Computed values

Ag4LiBr5 (I4/m) by r²SCAN → calculated Eg (direct) 2.491 eV
beryllium telluride (P-3m1) by HSE06+D3(BJ) → calculated Eg (direct) 3.369 eV; vs experiment: BeTe (zinc blende, F-43m): smallest direct gap = 4.1 eV (300 K, optical reflection)
In2LiNaTe4 (I-4) by M06-HF → calculated Eg (direct) 6.734 eV
GaInSe3 (P21/m) by optB88-vdW → calculated Eg (direct) 0.577 eV